Simulation summary

Crystal; Case; Functional; Remark; Range of the initial-state O 1s shifts over the like atoms (highest less lowest) [eV]
hydroxylated (0001) surface of α-Al2O3 with a bridging OH density of 15.3 nm⁻²; "surface O atom (bonded to 2 Al, and to Hf of the adsorbate; level with the adsorbate-free surface's top heavy atom; one of 3 alike) beside the adsorbed product of the step O-H* + (O)2HfCl2* → (O)3HfCl* + HCl (earlier: HfCl4 binds at O-H and loses Cl as HCl, then the grafted group loses Cl as HCl to another O-H), adsorbate coverage of 0.73 per nm²"; r²SCAN on r²SCAN+rVV10 geometries; the product may have lower forms; 0.16